Calculated properties

LDA run on chalcopyrite CdGeP2, S(P), 1 of 16 replaced (remark: doubtful: it includes the strain energy of another functional's geometry) finished: substitution energy = 0.05 eV